First-principles data

## Fe2CoPd (space group I4/mmm)
WC results
N(E) within ~0.2 eV of E_F: 0.932 states/eV per atom
mean Fermi speed: 3.245 10⁵ m/s
spin polarization near the Fermi level: -58.24 %
maximum spin magnetic moment on a single atom: 2.698 μB

## Mn6FeGaO2 (space group Fm-3m)
PBEsol+SOC results
N(E) within ~0.2 eV of E_F: 0.590 states/eV per atom
maximum spin magnetic moment on a single atom: 3.102 μB
maximum on-site orbital magnetic moment (absolute value): 0.066 μB

## SnAl2C (space group R-3m)
GGA-PBEsol results
N(E) within ~0.2 eV of E_F: 0.261 states/eV per atom
mean Fermi speed: 10.13 10⁵ m/s
G_VRH: 44.49 GPa
Young's modulus (Voigt–Reuss–Hill average): 116.9 GPa
single-crystal elastic constant C11: 222.6 GPa
single-crystal elastic constant C12: 56.50 GPa

## CrVZrN3 (space group P3m1), +1.5% biaxial strain in the (0001) plane
OFR2 results
remark: doubtful
N(E) within ~0.2 eV of E_F: 0.587 states/eV per atom
spin polarization near the Fermi level: -36.16 %
maximum spin magnetic moment on a single atom: 2.439 μB